Q: What does TASK give for interstitial hydrogen near the interface of a pseudomorphic Si0.75Ge0.25 layer on Si(001) (8.3 Å into the Si0.75Ge0.25 from interface 1, bonded to 2 Si at charge +1, bonded to 1 Si at charge -1) (remark: one site in one model; shallow levels aren't counted)?
A: The q(EF = E_VBM), Si0.75Ge0.25 is 1 e and the equilibrium charge state with EF at the conduction band edge of Si0.75Ge0.25 is -1 e.

Task: estimate the r2SCAN result for a Ge vacancy near the interface of SiO2 on relaxed Si0.75Ge0.25(001) (7.9 Å into the Si0.75Ge0.25 from interface 1, at a site bonded to 1 Ge + 3 Si) (remark: one site in one model; shallow levels aren't counted).
Answer: q(EF = E_VBM), Si0.75Ge0.25 0.00 e and equilibrium charge state with EF at the conduction band edge of Si0.75Ge0.25 -2 e